Calculated properties

antipolar orthorhombic (Pbca) Hf0.75Zr0.25O2 with Sr on 6.25% of the cation sites and compensating vacancies on 3.12% of the O sites, stress-free, one quasi-random Hf23Zr7Sr2O62 cell by r2SCAN (remark: not checked against measurements) → shortest axis of the pseudocubic unit cell 5.020 Å, intermediate pseudocubic lattice parameter 5.121 Å, length of the longest pseudocubic cell edge 5.269 Å
cation-anion co-doped ZrO2 (V on 6.25% of metal sites, N on 3.12% of anion sites) in the antipolar orthorhombic Pbca phase, cell and ions relaxed to zero stress, single Zr30V2O62N2 SQS cell by LDA (remark: not checked against measurements) → shortest axis of the pseudocubic unit cell 4.966 Å, intermediate pseudocubic lattice parameter 5.015 Å, length of the longest pseudocubic cell edge 5.193 Å